First-principles data

cubic In$_2$O (space group No. 224) | PBE+U | volume per atom: 22.6 Å³/atom
monoclinic HfNi4Si4Sr (space group C2/m, monoclinic), (010) in-plane biaxial strain of -1.5% | MACE-MPA-0 (machine-learned potential) | volume per atom: 14.7 Å³/atom
hexagonal ordered In$_{0.5}$Al$_{0.5}$N (space group No. 187) | DFT-r2SCAN | volume per atom: 12.6 Å³/atom
trigonal SrCeO$_3$ (space group No. 156), +2.4% equibiaxial strain in (0001) | DFT-r2SCAN | volume per atom: 15.7 Å³/atom